{"compound": "reaction Mo(C6H6)2* → Mo(cyclo[CCHCHCHCHCH])(C6H6)* + H* on Si-terminated tetragonal MoSi2(112) precovered with 6.1 Cl per nm²", "system": "1.65 nm² cell", "method": "r2SCAN+rVV10//rev-vdW-DF2", "remark": "the same calculation in rev-vdW-DF2 missed its lab check on clean surfaces' barriers; the surface itself rearranges; includes a transfer of charge that depends on the cell, and is probably overstated; the layer rearranges into a higher form than its reference, and a lower one may exist; the search may have missed a lower arrangement of the layer; may include a further rebuilding of the surface; only an estimate, as no saddle converged", "activation barrier from the adsorbed reactant [eV]": 1.39}
{"compound": "gaseous CF3OCF=CF2", "system": "name: perfluoro(methyl vinyl ether)", "method": "G0W0@ωB97X-D3(BJ)//ωB97X-D3(BJ)", "binding energy of occupied level 7 (counted from the highest, with levels of like energy grouped) [eV]": 17.7, "binding energy of occupied level 8 (counted from the highest, with levels of like energy grouped) [eV]": 18.3, "binding energy of occupied level 9 (counted from the highest, with levels of like energy grouped) [eV]": 19.2}
{"compound": "a single Al adatom on Cu(110) under 1.5% of biaxial tension", "method": "DFT-PBEsol", "remark": "not checked against measurements", "hopping diffusion barrier in the easiest direction [eV]": 0.203, "hopping diffusion barrier in the second easiest direction [eV]": 1.139, "barrier for exchange with a surface atom [eV]": 0.222}
{"compound": "adsorbate-free Ni(111) surface", "system": "ordered monolayer of the carboxylic acid C12H24O2 (R-COOH → RCOO* + ½ H2, R = undecyl)", "method": "r2SCAN+rVV10 on rev-vdW-DF2 geometries", "remark": "not checked against measurements; a small difference, which magnifies errors", "reaction energy per added molecule (on going from 3.85 to 4.81 per nm², negative if favourable) [eV]": -2.1, "reaction energy per added molecule (on going from 4.81 to 5.50 per nm², negative if favourable) [eV]": -1.8}
{"compound": "Ru(EtCp)(dmpd) adsorbed on Ru(10-15) precovered with 1.2 (EtCp) per nm²", "system": "1.69 nm² cell, dmpd: 2,4-dimethylpentadienyl", "method": "rev-vdW-DF2", "shortest bond from adsorbate Ru to surface Ru [Å]": 2.50, "shortest bond from adsorbate C to surface Ru [Å]": 2.15, "longest C-C bond length within the adsorbate [Å]": 1.54, "longest Ru-C bond length within the adsorbate [Å]": 2.44}
{"compound": "Zr(NEtMe)4 adsorbed on bare C54-TiSi2(001)", "system": "coverage 0.64 per nm², intact", "method": "rev-vdW-DF2", "remark": "the thin slab distorts; the surface is metastable, as it has a lower form", "shortest bond from adsorbate N to surface Ti [Å]": 2.11}
{"compound": "hydroxylated monoclinic HfO2(-111), with 2.3 terminal OH, 2.3 bridging OH and 2.3 H2O per nm²", "system": "recoil ejection of H from the surface, kick along the outward normal to the H atom, which has 1 H-O bond to the surface and is outermost, 1.31 nm² cell at 0 K", "method": "r2SCAN molecular dynamics", "remark": "not checked against measurements", "threshold recoil energy [eV]": 5.81, "ratio of the threshold recoil energy to the frozen-atom removal energy": 1.14}
{"compound": "quartz (SiO2)", "space_group": "P3_221", "system": "interstitial Cu atom paired with Si-site Zr, in its lowest form at each charge", "method": "DFT (r2SCAN)", "remark": "not checked against measurements", "relaxation volume (charge +2, Fermi level at the valence band top) [Å³]": 15.1, "relaxation volume (charge +2, Fermi level at the conduction band bottom) [Å³]": 45.0}
{"compound": "the reaction Al(N(CH3)2)2F* → Al(N(CH3)2)F* + N(CH3)2* on Al/Ru-terminated RuAl(110)", "method": "harmonic transition-state theory on rev-vdW-DF2", "remark": "this method missed its lab check on barriers", "log10 of the forward rate constant in s⁻¹ (200 °C)": 7.2, "log10 of the forward rate constant in s⁻¹ (300 °C)": 8.1, "log10 of the forward rate constant in s⁻¹ (400 °C)": 8.8, "log10 of the backward rate constant in s⁻¹ (300 °C, per site at unit coverages)": 10.1, "log10 of the reaction probability per collision from the gas (300 °C)": 0.0}
{"compound": "oxygen vacancy near the a-La2O3/a-SiO2 interface", "system": "5.8 Å into the amorphous La2O3 from interface 2, at a site bonded to 3 La, Fermi level at the VBM of amorphous La2O3, against O2 molecules", "method": "hybrid DFT (HSE06)", "remark": "one site in one model; a lower structure may be missing; not checked against measurements", "formation energy (charge +2) [eV]": -2.28}
{"compound": "fourth intermediate in the aqueous cleavage of the Si-H bond of SiH(NH2)2-H (a cluster model of hydrogen-rich nitride or polysilazane) by water", "system": "3 further explicit waters, in pure water, associative path; at this point: adduct", "method": "ωB97M-V/SMD//B3LYP-D4", "Si-H Wiberg bond order (bond to the leaving group)": 0.76, "intrinsic atomic orbital charge on the central Si [e]": 1.29, "intrinsic atomic orbital charge on the leaving H [e]": -0.29}
{"compound": "free-standing (-111) slab of monoclinic (P21/c) Hf0.5Zr0.5O2 with 6 cation layers", "system": "Hf and Zr in alternate planes, with 2 H2O taken up on each face, doped with 2 Gd for Hf and 1 O vacancy per 44 Å² cell, dopants in the outermost cation layer at the face with the higher vacuum level before doping", "method": "LDA on r2SCAN+rVV10 geometries", "remark": "not checked against measurements", "solution energy (taking up bixbyite Gd2O3 and giving off monoclinic HfO2) [eV per Gd]": -0.284}